## zeta-Nb2O5, N_i center
HSE06 results
remark: the guest may have taken a host atom's site; this charge state isn't settled
distance from the N atom to its nearest neighbour, O (charge +5): 1.20 Å